Calculations on the (110) surface of Y5CuIn4 (space group P4/mmm) (7.4 Å film) with r2SCAN yield an electron work function of 3.63 eV.
Calculations on a 2D sheet of O3PdTe (space group P21/m) (1-layer) with rVV10 yield a cleavage energy Ecl of 0.87 J/m^2.
With BEEF-vdW, we obtain for Y5PtTe4 (space group I4/mmm) (remark: doubtful) a DOS within ~0.2 eV of EF of 0.630 states/eV per atom.
Calculations on Br_Cl in cesium cadmium tin chloride (Cs2CdSnCl6) (space group Fm-3m) (sublattice concentration 1/18) with HSE06 yield a calculated width of the largest electronic gap close to EF of 2.588 eV and a calculated highest occupied to lowest unoccupied eigenvalue gap of 2.588 eV.